HSEsol gives MoZn3Ga3 [R-3m, #166] a density of states within about 0.2 eV of the Fermi level of 0.333 states/eV per atom.

GGA-PBEsol gives NiSi [P213] (on the lattice of NiGe) (remark: doubtful: the average over energy may be far from the value at the Fermi level itself, and can even change the other way) a density of states within about 0.2 eV of the Fermi level of 0.402 states/eV per atom.

r²SCAN gives Nb4PdAg [Cmmm] (on the lattice of Zr4PdAg) a density of states within about 0.2 eV of the Fermi level of 1.809 states/eV per atom.

GGA-PBEsol predicts that In5Ni [P4/mmm] (on the lattice of Mg5Ni) has a density of states within about 0.2 eV of the Fermi level of 0.404 states/eV per atom.